Calculated properties

When Co₈As [I4/mmm, tetragonal] is calculated with r²SCAN, the formation energy is 0.06 eV/atom.

We ran r²SCAN on LiZnSc₇Ge₄Mo₁₂S₄₂ [P3, trigonal] and found that its formation energy is -1.17 eV/atom.

We ran HSEsol on aluminum arsenide and found that its formation energy is -0.61 eV/atom. Experiment gives it a formation enthalpy of -27 kcal/mol.

We ran r²SCAN on Nb₂Be₂O₇ [P-1, triclinic] and found that its formation energy is -2.89 eV/atom.

We ran GGA-PBEsol on ZnBe₂Ti₄B₄ [Cmmm, orthorhombic] and found that its formation energy is -0.68 eV/atom.

We ran r²SCAN on Pt₄TiZr₂Hf [Pm, monoclinic] and found that its formation energy is -1.14 eV/atom.

We ran GGA-PBEsol on Ta₃Ti₃N₇ [P1, triclinic] and found that its formation energy is -1.55 eV/atom.

When Al₃Mg [P4/mmm, tetragonal] is calculated with r²SCAN, the formation energy is 0.02 eV/atom.

When PdLi₆H₈ [Fm-3m, cubic] is calculated with r²SCAN, the formation energy is -0.36 eV/atom.

When chalcopyrite manganese germanium diphosphide is calculated with r²SCAN, the formation energy is -0.27 eV/atom.

We ran r²SCAN on AlZn₃Cu₄ [Im-3m, cubic] and found that its formation energy is -0.15 eV/atom.

We ran r²SCAN on Al₈Fe₆Si₃Te₈ [P2/c, monoclinic] and found that its formation energy is -0.32 eV/atom.